Mo_Ba in rhombohedral BaTiO3 was studied in HSE06 (remark: this charge state isn't settled), where its closest molybdenum–oxygen distance, charge state +1 equals 1.96 Å, its Mo displacement from the ideal lattice site, charge state +1 equals 0.94 Å, its closest molybdenum–oxygen distance, charge state -2 equals 1.96 Å and its Mo displacement from the ideal lattice site, charge state -2 equals 1.17 Å.